According to MACE-MPA-0 (machine-learned potential), BaSrZnWO$_{6}$ (F-43m) (remark: doubtful: the cell and its end members may not have kept one structure) has an alloy formation enthalpy from the Fm-3m parent compounds Ba$_{2}$ZnWO$_{6}$ and Sr$_{2}$ZnWO$_{6}$ of 7.582 meV/atom.